First-principles data

DD-PBE0 on HSE06 geometries gives Mg on Hf's site next to Nb on Hf's site in monoclinic HfO2 (space group P21/c) (charge -2, spin 1/2, about C1 symmetry, nucleus: Hf with 7 O at 1.99 to 2.28 Å, 3.38 Å from the atom with the most spin) a spin density integrated over the atom's Voronoi cell of 0.009 electrons.